{"formula": "orthorhombic inverse perovskite Ca3SiO(120) surface", "sg": "Pnma, No. 62", "xc": "r2SCAN meta-GGA", "γ_surf [J/m²]": 1.01}
{"formula": "orthorhombic SrLaCuS3(012) surface", "sg": "Pnma, No. 62", "xc": "r2SCAN meta-GGA", "γ_surf [J/m²]": 0.65}